Computed values

GGA-PBEsol gives the band of the antisymmetric deformation of CH3 bonded to In (4 modes per cell) at the reacting site after the step O-SiMe3* + InMe3 → O-InMe2* + SiMe4 (earlier: SiMe3(NMe2) binds at O-H and loses NMe2 as HNMe2) on (101)-oriented alpha-cristobalite SiO2 with 4.9 Q3 Si-OH surface sites per nm² (cell covering 1.6 square nanometres) (remark: not checked against measurements; another conformer than in r2SCAN+rVV10; the product may have lower forms) an integrated IR absorption intensity per cell, polarised along the surface normal of 2.0 km/mol.